Task: estimate the v2-sregTM result for a freestanding sheet of IrSnSe4 [C2/m, No. 12] (1 layer).
Answer: work function φ 5.9 eV

Task: estimate the r2SCAN+rVV10 result for a (100)-oriented surface of FeCoPtNi [I-4m2, No. 119] (3.7 Å film).
Answer: work function φ 4.7 eV

Task: estimate the PBEsol result for a (100)-oriented surface of Hf2CoSn [P21/m, No. 11] (10.9 Å film).
Answer: work function φ 4.3 eV

Task: estimate the PBEsol result for the (10-11) surface of Pt2NiIn4 [R-3m] (10.9 Å film).
Answer: work function φ 4.1 eV

Q: What does rMS-RPBEl give for the (110) surface of YSc4 [I4/mmm] (4.7 Å film)?
A: The work function φ is 2.5 eV.

Q: What does vdW-DF3-opt1 give for a (001) surface slab of LaSn (about 13 Å thick)?
A: The work function φ is 3.4 eV.

Q: What does r2SCAN give for the (010) surface of BaSrGe2 [Pmc21] (18.8 Å film)?
A: The work function φ is 2.5 eV.

Q: What does r2SCAN+SOC give for a (100)-oriented surface of Ta2VRu5 [Pbam, No. 55] (8.0 Å film)?
A: The work function φ is 4.2 eV.